Computed values

With r2SCAN+rVV10, we obtain for Ce-doped polar orthorhombic ZrO$_{2}$ (Pca2₁) with Ce on 12.5% of cation sites (epitaxially strained to the (111) plane of the polar phase at -2% biaxial strain, in its own lowest-energy orientation, single Zr$_{28}$Ce$_{4}$O$_{64}$ SQS) a mean q$_{B}$(Ce) of 2.41 e, a mean q$_{B}$(Zr) of 2.69 e and a mean q$_{B}$(O) of -1.33 e.